Compound, Space group, Theory, a [Å], Lattice parameter c [Å], lab value
D022 VPt3, I4/mmm, r2SCAN, 3.861, 7.910, a = 3.86 Å (TiAl3 type (DO22))